Computed values

An O atom (bonded to 1 Si at 1.62 Å, 1 Hf at 2.07 Å and 1 Zr at 2.45 Å; 3.1 Å from the defect's centre; 0.1 Å into the orthorhombic Hf0.5Zr0.5O2 from the interface) at an O vacancy with added F (charge -1; 0.7 Å into the orthorhombic Hf0.5Zr0.5O2 from the interface) in a stack of orthorhombic Hf0.5Zr0.5O2(100) slab supported on non-crystalline SiO2 was studied in r²SCAN ΔSCF on HSE06 geometries (remark: atoms' shifts narrowly missed their lab check; one small model of the interface; the alloy is an ordered stand-in), where its O 1s chemical shift relative to the same atom in the absence of the defect equals -0.46 eV.
Within HSE06 ΔSCF on r²SCAN geometries, an O atom (neighbours Ga at 1.88 Å (which has 5 O), Ga at 1.89 Å (4 O), Ga at 1.95 Å (4 O); 2.91 Å from the defect) at an O vacancy (charge 0; the missing O was bonded to 3 Ga; nearest metals Ga at 2.1 Å, Ga at 2.1 Å, Ga at 2.3 Å, Ga at 3.0 Å and Ga at 3.2 Å) in Ga2O3 with an amorphous structure (remark: not checked against measurements; a learned potential made the glass) is found to have an O 1s BE shift vs. mean O BE of the defect-free film of 0.54 eV.
Within PBEsol ΔSCF on r²SCAN+rVV10 geometries, an O atom (bonded to C, and to 2 W of the surface; one of 2 alike) of intact adsorbed CoCp(CO)2 on adsorbate-free W (110) facet (adsorption density 0.88 nm⁻²) (remark: not checked against measurements; at best metastable, as a reacted form is lower) is found to have a ΔEB(O 1s) + Φ(adsorbate-free surface), relative to gaseous (C5H5)Co(CO)2, O bonded to C of -2.66 eV.
Within HSE06 ΔSCF on HSE06+D3(BJ) geometries, an O atom (bonded to 4 Hf at 2.05 to 2.76 Å; 4.0 Å from the defect's centre; 3.9 Å into the amorphous HfO2 from the other interface) at interstitial H (charge -1; 6.6 Å into the amorphous HfO2 from the interface) in a stack of amorphous HfO2 on monolayer WSe2 (remark: atoms' shifts narrowly missed their lab check; one small model of the interface; includes a wider rearrangement of the stack) is found to have an EB − ⟨EB⟩ for O 1s (average taken inside the amorphous HfO2 without the defect) of -0.57 eV.
An O atom (of a hydroxyl; neighbours Ga at 1.85 Å (which has 4 O), Zn at 1.93 Å (4 O); H at 1.012 Å; 1.01 Å from the defect) at interstitial H (charge -1; as a hydroxyl; nearest metals Ga at 2.2 Å, Ga at 2.5 Å, Zn at 2.6 Å, Zn at 2.6 Å and Zn at 2.9 Å) in gallium zinc oxide (amorphous, 1 Ga per 5 Zn) was studied in r²SCAN ΔSCF (remark: a learned potential made the glass; it may ionize in a larger cell; metals trap two of the electrons, and in HSE06 such forms are almost never as stable as charge +1; without the cell's charged background, about 0.2 eV higher per unit of positive charge), where its O 1s BE shift vs. mean O BE of the defect-free film equals 1.11 eV.
Within HSE06 ΔSCF on r²SCAN geometries, an O atom (neighbours Ga at 1.80 Å (which has 4 O), Ga at 1.85 Å (4 O), In at 2.31 Å (6 O)) in amorphous In-Ga-Zn-O (In:Ga:Zn = 1:4:1) (defect-free, melt-quenched sample 6) (remark: not checked against measurements; a learned potential made the glass) is found to have an O 1s BE shift vs. mean O BE of the defect-free film of -0.08 eV.
Within RPBE ΔSCF on r²SCAN+rVV10 geometries, an O atom (bonded to N, and to Cu of the surface) of intact adsorbed N2O on adsorbate-free Cu (100) facet (adsorption density 0.99 nm⁻²) (remark: not checked against measurements; at best metastable, as a reacted form is lower) is found to have an O 1s binding energy shift relative to O bonded to N in gas-phase N2O (work function of the adsorbate-free surface added) of -7.06 eV.
An O atom (neighbours Ga at 1.91 Å (which has 4 O), In at 2.05 Å (5 O), In at 2.14 Å (5 O); 2.52 Å from the defect) at an O vacancy holding one H (charge -1; as H on metal; the missing O was bonded to 2 In, 1 Ga and 1 Zn; nearest metals Ga at 1.9 Å, Zn at 2.1 Å, In at 2.2 Å, In at 2.4 Å and In at 3.6 Å) in amorphous In-Ga-Zn-O (In:Ga:Zn = 3:2:1) was studied in r²SCAN ΔSCF (remark: not checked against measurements; a learned potential made the glass; it may ionize in a larger cell; metals trap two of the electrons, and in HSE06 such forms are almost never as stable as charge +1; without the cell's charged background, about 0.2 eV higher per unit of positive charge), where its O 1s BE shift vs. mean O BE of the defect-free film equals -0.78 eV.
An O atom (bonded to 1 Si at 1.62 Å and 2 Hf at 2.08 to 2.48 Å; 2.8 Å from the defect's centre; 0.2 Å into the monoclinic HfO2 from the interface) at an O vacancy (charge 0; 0.6 Å into the amorphous SiO2 from the interface) in a stack of monoclinic HfO2(001) on amorphous SiO2 was studied in r²SCAN ΔSCF on HSE06 geometries (remark: atoms' shifts narrowly missed their lab check; one small model of the interface), where its O 1s chemical shift relative to the same atom in the absence of the defect equals -0.06 eV.
An O atom (bonded to 2 Si at 1.63 Å with an angle of 122°; 4.3 Å from the defect's centre; 3.1 Å into the amorphous SiO2 from the interface at the Si face (0001) of 4H-SiC) at an O vacancy (charge 0; 5.4 Å into the amorphous SiO2 from the interface at the C face (000-1) of 4H-SiC) in a stack of nitrided SiO2 on the polar faces of 4H-SiC was studied in r²SCAN ΔSCF on HSE06 geometries (remark: atoms' shifts narrowly missed their lab check; one small model of the interface), where its EB − ⟨EB⟩ for O 1s (average taken inside the amorphous SiO2 without the defect) equals -0.84 eV.
Within r²SCAN ΔSCF on HSE06 geometries, an O atom (bonded to 4 Hf at 2.11 to 2.53 Å; 4.5 Å from the defect's centre; 3.4 Å into the amorphous HfO2 from the other interface) at an O vacancy (charge +2; 4.1 Å into the amorphous HfO2 from the interface) in a stack of amorphous HfO2 on amorphous Al2O3 (remark: atoms' shifts narrowly missed their lab check; one small model of the interface) is found to have an EB − ⟨EB⟩ for O 1s (average taken inside the amorphous HfO2 without the defect) of 0.01 eV.
An O atom (bonded to 1 Hf at 2.01 Å and 2 Zr at 2.18 to 2.20 Å; 2.7 Å from the defect's centre; 1.9 Å into the amorphous Hf0.5Zr0.5O2 from the SiO2/Hf0.5Zr0.5O2 interface nearest the channel's lower face) at an O vacancy (charge 0; 2.8 Å into the amorphous Hf0.5Zr0.5O2 from the SiO2/Hf0.5Zr0.5O2 interface nearest the channel's lower face) in a stack of (001) silicon with Hf0.5Zr0.5O2 over an interlayer of SiO2 was studied in r²SCAN ΔSCF on HSE06 geometries (remark: atoms' shifts narrowly missed their lab check; one small model of the interface; a final state kept from drawing electrons into an empty level; includes this model's interface dipole), where its O 1s core-level shift relative to the mean binding energy inside the defect-free amorphous SiO2 on the channel's upper face equals -1.89 eV.
An O atom (neighbours In at 2.06 Å (which has 5 O), In at 2.08 Å (5 O), In at 2.08 Å (5 O); 2.52 Å from the defect) at an O vacancy (charge +2; the missing O was bonded to 4 In; nearest metals In at 2.4 Å, In at 2.4 Å, In at 2.4 Å, In at 2.5 Å and In at 3.1 Å) in In2O3 with an amorphous structure was studied in LAK ΔSCF on r²SCAN geometries (remark: not checked against measurements; a learned potential made the glass; without the cell's charged background, about 0.2 eV higher per unit of positive charge), where its O 1s BE shift vs. mean O BE of the defect-free film equals 0.24 eV.
Within PBEsol ΔSCF on r²SCAN+rVV10 geometries, an O atom (bonded to C) of intact adsorbed CO2 on surface-fluorinated monoclinic HfO2(001) bearing 7.6 bridging fluorine atoms per square nanometer (adsorption density 0.95 nm⁻²) (remark: not checked against measurements; one of several forms of this termination; the surface is metastable, as it has a lower form; less sure, as electrons probably drifted into a level that the hole pulls down) is found to have an O 1s XPS chemical shift referenced to the O atom bonded to C in the free CO2 molecule of -0.53 eV.
An O atom (bonded to 2 Ge at 1.74 to 1.76 Å with an angle of 135°; 2.2 Å from the defect's centre; 0.2 Å into the amorphous GeO2 from the interface) at an O vacancy (charge 0; 0.9 Å into the Ge from the interface) in a stack of GeO2 on Ge(001) was studied in PBEsol ΔSCF on HSE06 geometries (remark: atoms' shifts narrowly missed their lab check; one small model of the interface), where its O 1s chemical shift relative to the same atom in the absence of the defect equals -0.01 eV, its initial-state contribution to the O 1s core-level shift relative to the same atom without the defect equals 0.15 eV and its final-state relaxation contribution to the O 1s BE shift vs. the same atom with no defect equals -0.16 eV.
Within LAK ΔSCF on r²SCAN geometries, an O atom (of a hydroxyl; neighbours Ga at 1.88 Å (which has 4 O), In at 2.18 Å (6 O); H at 0.969 Å; 0.97 Å from the defect) at interstitial H (charge +1; as a hydroxyl; nearest metals Ga at 2.4 Å, In at 2.6 Å, Zn at 2.7 Å, Ga at 2.9 Å and Zn at 3.4 Å) in a-InGaZnO4 at a low density of 5.24 g/cm³ (remark: a learned potential made the glass; without the cell's charged background, about 0.2 eV higher per unit of positive charge) is found to have an O 1s BE shift vs. mean O BE of the defect-free film of 2.27 eV.
Within HSE06 ΔSCF on r²SCAN geometries, an O atom (neighbours In at 2.03 Å (which has 5 O), In at 2.12 Å (5 O), In at 2.17 Å (5 O); 2.7 Å from the defect) at an O vacancy (charge 0; the missing O was bonded to 3 In; nearest metals In at 1.7 Å, In at 2.1 Å, In at 2.5 Å, In at 3.1 Å and In at 3.1 Å) in amorphous In-Ga-Zn-O (In:Ga:Zn = 4:1:1) (remark: not checked against measurements; a learned potential made the glass; it may ionize in a larger cell) is found to have an O 1s BE shift vs. mean O BE of the defect-free film of -0.49 eV.
Al on Si's site next to O on C's site in 4H-SiC [P63mc] (4H polytype, charge -1, on the Si site with 4 C at 1.88 to 1.89 Å and the C site with 4 Si at 1.88 to 1.90 Å, atom: O with 2 Si at 1.71 to 1.75 Å and 1 Al at 1.91 Å, part of the defect) was studied in HSE06 ΔSCF on r²SCAN geometries (remark: such values missed their lab check), where its O 1s BE shift referenced to the oxygen-on-carbon defect with charge +2 equals -2.72 eV.
Within HSE06 ΔSCF on r²SCAN geometries, the silicon–nitrogen complex (Si_La–N_O) in hexagonal lanthana (charge +2, on the O site with 4 La at 2.37 to 2.45 Å, atom: O with 1 N at 1.54 Å and 5 La at 2.62 to 2.94 Å, 1.5 Å from the defect) (remark: such values missed their lab check) is found to have an O 1s binding energy shift with respect to the corresponding site in the pristine bulk of 2.38 eV and an O 1s XPS chemical shift vs. the mean of all oxygen sites in the defect-free crystal of 2.12 eV.
Within r²SCAN ΔSCF, an O atom (neighbours Ga at 1.82 Å (which has 4 O), Ga at 1.87 Å (4 O), In at 2.14 Å (5 O)) in indium gallium oxide (amorphous, 1 In per 2 Ga) (defect-free, melt-quenched sample 7) (remark: not checked against measurements; a learned potential made the glass) is found to have an O 1s BE shift vs. mean O BE of the defect-free film of -0.04 eV.
An O atom (of a hydroxyl; neighbours Ga at 2.24 Å (which has 6 O), In at 2.26 Å (5 O), In at 2.28 Å (6 O); H at 0.969 Å; 0.97 Å from the defect) at interstitial H (charge -1; as a hydroxyl; nearest metals Ga at 2.4 Å, In at 2.6 Å, In at 2.7 Å, In at 2.8 Å and In at 2.9 Å) in amorphous In-Ga oxide (In:Ga = 3:1) was studied in LAK ΔSCF on r²SCAN geometries (remark: a learned potential made the glass; metals trap two of the electrons, and in HSE06 such forms are almost never as stable as charge +1; includes a lasting rearrangement of the glass; without the cell's charged background, about 0.2 eV higher per unit of positive charge), where its O 1s BE shift vs. mean O BE of the defect-free film equals 1.62 eV.
An O atom (bonded to 3 Al at 1.87 to 1.93 Å and 1 Ti at 2.20 Å; bonded to the added Al; 2.1 Å into the amorphous Al2O3 from the electrode's outer plane) at Al on N's site (2.1 Å into the amorphous Al2O3 from the electrode's outer plane) in a stack of amorphous Al2O3 between TiN(001) electrodes with 5.2 more O per nm² was studied in LAK ΔSCF on r²SCAN geometries (remark: atoms' shifts narrowly missed their lab check; one small model of the interface; the stack has a lower, rebuilt form; includes a wider rearrangement of the stack; atoms move off their sites), where its O 1s chemical shift relative to the same atom in the absence of the defect equals 2.49 eV.
Within PBEsol ΔSCF on r²SCAN+rVV10 geometries, an O atom (in C12H9Co2O6; bonded to C, and to Si of the surface; O-C 1.23 Å, O-surface Si 1.74 Å) of reacted dicobalt hexacarbonyl tert-butylacetylene (split into C12H9Co2O6 (on N and Si) and H (on N)) on bare β-Si3N4(0001) (coverage 0.67 per nm²) (remark: not checked against measurements; the surface is metastable, as it has a lower form; other products may be lower) is found to have a core-level O 1s binding-energy shift (relative to O bonded to C in gaseous CCTBA) of -0.35 eV.
The silicon–hafnium complex (Si_Zr–Hf_Zr) in m-zirconium dioxide (charge 0, atom: O with 1 Si at 1.64 Å, 1 Zr at 2.19 Å and 1 Hf at 2.21 Å, 1.6 Å from the defect) was studied in HSE06 ΔSCF on r²SCAN geometries (remark: such values missed their lab check), where its O 1s binding energy shift with respect to the corresponding site in the pristine bulk equals 1.12 eV and its O 1s XPS chemical shift vs. the mean of all oxygen sites in the defect-free crystal equals 0.87 eV.